DFT results

ZrSiO4 (I41/amd), P on Si's site next to a vacancy of O, charge 0, spin 1/2, about Cs symmetry, nucleus: O with 1 P at 1.63 Å and 2 Zr at 2.16 to 2.25 Å, 4.31 Å from the atom with the most spin, mean of 2 alike
functional: DD-PBE0 on HSE06 geometries
¹⁷O A_iso: -28.5 MHz
axial component of the ¹⁷O hyperfine tensor, (A∥ − A_iso)/2: -3.47 MHz
¹⁷O NQCC: -4.76 MHz
atomic spin population (Voronoi partitioning): 0.022 electrons

OH/NH-terminated β-Si3N4(0001) (6.0 OH/nm², 6.0 NH/nm²), etch step (*N)SiF3 + HCl(g) → *NH + SiClF3(g) (HCl breaking the last Si-N back bond; once the site has reacted with 2 HF), lateral cell size: 1.50 nm²
functional: HSE06-D3(BJ)//r²SCAN+rVV10 with a ωB97M-V cluster correction
remark: not checked against measurements; a proton is already shared or passed in the adsorbed state; other bonds change too; the reference surface relaxed to a lower form; the surface is metastable, as it has a lower form
binding energy of the reactant to the surface (negative if bound): -0.82 eV